DFT results

When Al2Ca5Si2N8 (Pbcn) is calculated with DFT (r2SCAN), the m*_DOS (electrons) is 1.3 m0, the effective density of states in the conduction band at 300 K is 3.9e+19 per cm³, the gap to the next-higher conduction band is 0.00 eV, the hole mass is 1.5 m0, the m*_DOS,h is 2.2 m0 and the effective density of states in the valence band at 300 K is 8.4e+19 per cm³.
When half-Heusler IrMnSb is calculated with DFT (r2SCAN), the slope of ln(magnetic moment) vs. ln(volume) is 0.65 and the bulk modulus of elasticity is 137 GPa.
When Al2Ti6N (P-3m1) is calculated with DFT (r2SCAN), the modulus of rigidity is 74.1 GPa, the E is 188 GPa, the Poisson coefficient is 0.27, the ρ_calc is 4.33 g/cm3, the bulk modulus of elasticity is 136 GPa and the universal anisotropy index A^U is 0.44.
We ran DFT (r2SCAN) on ZnSrB2O5 (C2) and found that its volume per atom is 12 A^3/atom.
When RuFe2Ta3 (P4/mmm) is calculated with DFT (r2SCAN), the volume per atom is 15 A^3/atom.
When Co4Y3B4C3 (I4/mmm) is calculated with DFT (r2SCAN), the volume per atom is 12 A^3/atom.
When GaYBaS4 (P21/m) is calculated with r2SCAN+rVV10 (remark: elastically unstable), the ρ_calc is 4.11 g/cm3.
When NpLi2Cs3Br9 (P-3m1) is calculated with r2SCAN+rVV10 shifted to the HSE06 gap, the RI (long-wavelength limit) is 1.83, the ion-clamped dielectric constant is 3.34, the RI at 589 nm is 1.89, the Δn (long-wavelength limit) is 0.010, the double refraction for 589 nm light is 0.019 and the direct optical absorption onset E_onset at 1 μm⁻¹ is 2.80 eV.
We ran DFT (r2SCAN) on Na2H2P2O7 (Fddd) and found that its EFG Vzz (Na) is 0.97 ×10²¹ V/m², its ηQ(Na) is 0.04, its magnitude of the Na quadrupole coupling constant is 2.45 MHz, its position of the highest-frequency peak in the sodium NQR spectrum is 1.22 MHz, its EFG Vzz (P) is 5.12 ×10²¹ V/m² and its ηQ(P) is 0.59.
We ran DFT (r2SCAN) on VSrLi3N3 (R-3) and found that its hull distance is 16 meV per atom, its atomisation energy per atom is 4.21 eV per atom and its ρ_calc is 3.47 g/cm3.
When In7Ni2Mg3 (Cmmm) is calculated with DFT (r2SCAN), the interband contribution to ε2 at 0.5 eV is 129, the interband contribution to ε2 at 0.75 eV is 84, the interband contribution to ε2 at 1 eV is 47, the interband contribution to ε2 at 1.25 eV is 31, the interband contribution to ε2 at 1.5 eV is 26 and the interband contribution to ε2 at 2 eV is 21.
We ran DFT (r2SCAN) on TiNi5P (P4/mmm) and found that its interband contribution to ε2 at 3 eV is 16 and its interband contribution to ε2 at 5 eV is 7.6.
When Ga4WTi5 (P4/mmm) is calculated with DFT (r2SCAN), the real dielectric function ε1(633 nm) is 2.7 and the imaginary permittivity ε″ at 633 nm is 26.
We ran DFT (r2SCAN) on Ca5AgAu2 (I4/mcm) and found that its real dielectric function ε1(633 nm) is -12 and its imaginary permittivity ε″ at 633 nm is 8.9.
We ran r2SCAN+rVV10 on AgY2Se (R-3m) and found that its ⟨ε2^inter⟩ (800–2500 nm) is 28.
When Y6CSe3S2 (C2/m) is calculated with DFT (r2SCAN), the stiffness coefficient c11 is 165 GPa, the stiffness coefficient c12 is 45.0 GPa, the stiffness coefficient c13 is 60.7 GPa, the stiffness coefficient c22 is 165 GPa, the stiffness coefficient c23 is 59.7 GPa and the stiffness coefficient c33 is 152 GPa.